Simulation summary

We ran DFT (r2SCAN) on Ta on the Si site (Ta_{Si}) in 4H-SiC (in its lowest form at each charge) (remark: not checked against measurements) and found that its minimum eigenvalue of the elastic dipole tensor P(q = +1), electron chemical potential at the VBM (positive for a defect that expands the host) is 4.0 eV, its middle principal elastic dipole moment at charge +1, Fermi level at VBM (sign convention: positive expands the crystal) is 13.6 eV and its largest principal value of the elastic dipole tensor in charge state +1 with the Fermi level at the VBM (positive for lattice expansion) is 13.6 eV.